First-principles data

formula, system, method, remark, result
non-crystalline In-Zn oxide of metal composition In:Zn = 1:5, "O atom (bonded to 4 Zn at 1.97 to 2.02 Å), defect-free, quenched sample 2", LAK on r2SCAN geometries, such values missed their lab check; a learned potential made the glass, ¹⁷O C_Q 2.82 MHz
non-crystalline In-Zn oxide of metal composition In:Zn = 1:3, "O atom (bonded to 1 In and 3 Zn; 2.66 Å from the defect) at an O vacancy holding two H (charge 0; as two H on metals; the missing O was bonded to 3 In and 1 Zn; nearest metals In at 2.1 Å, Zn at 2.1 Å, In at 2.2 Å, In at 2.6 Å and Zn at 2.9 Å)", HSE06 on r2SCAN geometries, such values missed their lab check; a learned potential made the glass, ¹⁷O C_Q 3.85 MHz
a-Ga₂O₃, "O atom (bonded to 3 Ga; 2.46 Å from the defect) at interstitial H (charge -1; as H on metal; nearest metals Ga at 1.5 Å, Ga at 2.3 Å, Ga at 3.0 Å, Ga at 3.4 Å and Ga at 3.5 Å)", HSE06 on r2SCAN geometries, such values missed their lab check; a learned potential made the glass; usually not the lowest form at this charge; includes a lasting rearrangement of the glass, ¹⁷O C_Q 4.88 MHz
amorphous In-Ga-Zn oxide (In:Ga:Zn = 2:3:1), "O atom (bonded to 3 Ga; 2.78 Å from the defect) at interstitial H (charge +1; as a hydroxyl; nearest metals Ga at 2.4 Å, Zn at 2.8 Å, In at 2.8 Å, In at 3.4 Å and In at 3.5 Å)", DFT (r2SCAN), such values missed their lab check; a learned potential made the glass, ¹⁷O C_Q 5.45 MHz; EFG asymmetry parameter η 0.12
amorphous phase of In-Ga-Zn-O with 1:3:2 cation stoichiometry, "O atom (bonded to 1 In, 1 Ga and 2 Zn; 2.60 Å from the defect) at an O vacancy holding two H (charge +2; as one H on metal and a hydroxyl; the missing O was bonded to 1 Ga and 3 Zn; nearest metals Ga at 1.7 Å, Zn at 2.1 Å, Zn at 2.2 Å, Zn at 2.7 Å and Ga at 3.0 Å)", HSE06 on r2SCAN geometries, such values missed their lab check; a learned potential made the glass; includes a lasting rearrangement of the glass, ¹⁷O C_Q -3.84 MHz
low-density amorphous structure of InGaZnO₄ at 5.24 grams per cubic centimetre, "O atom (bonded to 1 In, 1 Ga and 1 Zn; 2.96 Å from the defect) at an O vacancy (charge +2; the missing O was bonded to 3 In and 1 Zn; nearest metals In at 2.4 Å, In at 2.6 Å, Zn at 2.8 Å, In at 3.2 Å and Zn at 3.3 Å)", DFT (r2SCAN), such values missed their lab check; a learned potential made the glass; includes a lasting rearrangement of the glass, ¹⁷O C_Q 4.92 MHz; EFG asymmetry parameter η 0.27
amorphous phase of In-Ga-Zn-O with 2:1:2 cation stoichiometry, "O atom (bonded to 1 In, 1 Ga and 1 Zn at 1.83 to 2.08 Å), defect-free, quenched sample 1", r2SCAN with semicore states, such values missed their lab check; a learned potential made the glass, ¹⁷O C_Q 5.40 MHz
amorphous phase of In-Ga-Zn-O with 3:1:2 cation stoichiometry, "O atom (bonded to 2 In and 1 Zn at 1.90 to 2.08 Å), defect-free, quenched sample 7", LAK on r2SCAN geometries, such values missed their lab check; a learned potential made the glass, ¹⁷O C_Q 4.12 MHz
amorphous phase of In-Ga-Zn-O with 2:1:1 cation stoichiometry, "O atom (bonded to 1 In and 2 Ga at 1.82 to 2.19 Å), defect-free, quenched sample 4", DFT (r2SCAN), such values missed their lab check; a learned potential made the glass, ¹⁷O C_Q 4.17 MHz; EFG asymmetry parameter η 0.56
amorphous In-Ga-Zn oxide (In:Ga:Zn = 4:2:3), "O atom (bonded to 2 In and 1 Ga; 2.53 Å from the defect) at interstitial H (charge -1; as H on metal; nearest metals In at 1.8 Å, In at 2.2 Å, Zn at 2.4 Å, In at 2.5 Å and In at 3.1 Å)", LAK on r2SCAN geometries, such values missed their lab check; a learned potential made the glass; usually not the lowest form at this charge, ¹⁷O C_Q 4.86 MHz
amorphous In-Zn oxide (In:Zn = 5:1), "O atom (bonded to 4 In; 3.26 Å from the defect) at an O vacancy (charge +2; the missing O was bonded to 4 In; nearest metals In at 2.1 Å, In at 2.2 Å, In at 2.3 Å, In at 2.3 Å and In at 3.4 Å)", DFT (r2SCAN), such values missed their lab check; a learned potential made the glass; includes a lasting rearrangement of the glass, ¹⁷O C_Q 1.80 MHz; EFG asymmetry parameter η 0.67
amorphous In-Ga-Zn oxide (In:Ga:Zn = 5:1:3), "O atom (bonded to 2 In and 2 Zn at 1.95 to 2.17 Å), defect-free, quenched sample 2", r2SCAN with semicore states, such values missed their lab check; a learned potential made the glass, ¹⁷O C_Q -1.79 MHz
non-crystalline In-Ga oxide of metal composition In:Ga = 1:2, "O atom (bonded to 2 In and 2 Ga; to 2 In and 1 Ga without the defect; 3.99 Å from the defect) at interstitial H (charge -1; as a hydroxyl; nearest metals Ga at 2.5 Å, In at 2.6 Å, Ga at 2.7 Å, In at 2.7 Å and In at 3.5 Å)", LAK on r2SCAN geometries, "such values missed their lab check; a learned potential made the glass; metals trap two of the electrons, and in HSE06 such forms are almost never as stable as charge +1; includes a lasting rearrangement of the glass", ¹⁷O C_Q 2.39 MHz
amorphous phase of In-Ga-Zn-O with 2:1:3 cation stoichiometry, "O atom (bonded to 3 In and 1 Zn; 2.89 Å from the defect) at an O vacancy (charge +2; the missing O was bonded to 1 In, 1 Ga and 2 Zn; nearest metals Zn at 1.8 Å, In at 2.1 Å, Zn at 2.5 Å, Ga at 2.7 Å and Zn at 3.1 Å)", DFT (r2SCAN), such values missed their lab check; a learned potential made the glass; includes a lasting rearrangement of the glass, ¹⁷O C_Q -2.24 MHz; EFG asymmetry parameter η 0.26
non-crystalline Ga-Zn oxide of metal composition Ga:Zn = 1:2, "O atom (bonded to 1 Ga and 3 Zn at 1.87 to 2.14 Å), defect-free, quenched sample 1", DFT (r2SCAN), such values missed their lab check; a learned potential made the glass, ¹⁷O C_Q 3.29 MHz; EFG asymmetry parameter η 0.36
amorphous phase of In-Ga-Zn-O with 1:2:1 cation stoichiometry, "O atom (bonded to 2 Ga and 1 Zn at 1.83 to 1.95 Å), defect-free, quenched sample 2", HSE06 on r2SCAN geometries, such values missed their lab check; a learned potential made the glass, ¹⁷O C_Q 4.07 MHz
amorphous In-Zn oxide (In:Zn = 1:2), "O atom (bonded to 1 In and 3 Zn; 3.36 Å from the defect) at interstitial H (charge -1; as H on metal; nearest metals Zn at 1.6 Å, Zn at 1.8 Å, Zn at 2.3 Å, Zn at 3.1 Å and In at 3.3 Å)", LAK on r2SCAN geometries, such values missed their lab check; a learned potential made the glass; usually not the lowest form at this charge; includes a lasting rearrangement of the glass, ¹⁷O C_Q -3.28 MHz
amorphous phase of In-Ga-Zn-O with 2:2:1 cation stoichiometry, "O atom (bonded to 2 In, 1 Ga and 1 Zn; 3.94 Å from the defect) at interstitial H (charge +1; as a hydroxyl; nearest metals Ga at 2.3 Å, Ga at 2.5 Å, Ga at 2.6 Å, In at 2.7 Å and In at 3.5 Å)", DFT (r2SCAN), "such values missed their lab check; a learned potential made the glass; includes a lasting rearrangement of the glass; the sign means little, as η is near 1", ¹⁷O C_Q 3.79 MHz; EFG asymmetry parameter η 0.97
amorphous Ga-Zn oxide (Ga:Zn = 5:1), "O atom (bonded to 3 Ga and 1 Zn; 2.99 Å from the defect) at interstitial H (charge -1; as a hydroxyl; nearest metals Ga at 2.4 Å, Ga at 2.4 Å, Zn at 2.9 Å, Ga at 2.9 Å and Ga at 3.3 Å)", HSE06 on r2SCAN geometries, "such values missed their lab check; a learned potential made the glass; metals trap two of the electrons, and in HSE06 such forms are almost never as stable as charge +1", ¹⁷O C_Q 2.80 MHz
amorphous phase of In-Ga-Zn-O with 10:1:1 cation stoichiometry, "O atom (bonded to 4 In; 2.97 Å from the defect) at an O vacancy holding one H (charge -1; as H on metal; the missing O was bonded to 2 In and 1 Ga; nearest metals Ga at 2.0 Å, In at 2.7 Å, In at 3.0 Å, In at 3.1 Å and In at 3.4 Å)", DFT (r2SCAN), "such values missed their lab check; a learned potential made the glass; it may ionize in a larger cell; metals trap two of the electrons, and in HSE06 such forms are almost never as stable as charge +1; includes a lasting rearrangement of the glass", ¹⁷O C_Q -2.89 MHz; EFG asymmetry parameter η 0.57
amorphous phase of In-Ga-Zn-O with 4:1:1 cation stoichiometry, "O atom (bonded to 4 In; 3.24 Å from the defect) at interstitial H (charge +1; as a hydroxyl; nearest metals Ga at 2.5 Å, In at 2.5 Å, In at 2.5 Å, Zn at 2.7 Å and In at 3.3 Å)", DFT (r2SCAN), such values missed their lab check; a learned potential made the glass, ¹⁷O C_Q 2.40 MHz; EFG asymmetry parameter η 0.66
non-crystalline In-Ga oxide of metal composition In:Ga = 1:5, "O atom (bonded to 3 Ga at 1.81 to 1.97 Å), defect-free, quenched sample 1", r2SCAN with semicore states, such values missed their lab check; a learned potential made the glass, ¹⁷O C_Q 5.42 MHz
amorphous phase of In-Ga-Zn-O with 1:1:2 cation stoichiometry, "O atom (bonded to 1 Ga and 2 Zn; 2.78 Å from the defect) at an O vacancy holding two H (charge +2; as one H on metal and a hydroxyl; the missing O was bonded to 2 In and 2 Zn; nearest metals Zn at 1.8 Å, In at 2.1 Å, In at 2.4 Å, Zn at 3.0 Å and Ga at 3.4 Å)", DFT (r2SCAN), such values missed their lab check; a learned potential made the glass, ¹⁷O C_Q 4.95 MHz; EFG asymmetry parameter η 0.47